Crystal & Symmetry & Functional & Remark & Mixing energy relative to GaN and GaAs in the P63mc structure [meV/atom] \\
\hline
Ga$_{3}$AsN$_{2}$ & #36 & LDA & doubtful: it includes the strain energy of another functional's geometry & 163.7 \\